Calculated properties

* Pd5Cd (space group Cmmm): HSE06 density of states within about 0.2 eV of the Fermi level 0.623 states/eV per atom
* AlGaBa2 (space group No. 160): rVV10+SOC density of states within about 0.2 eV of the Fermi level 0.719 states/eV per atom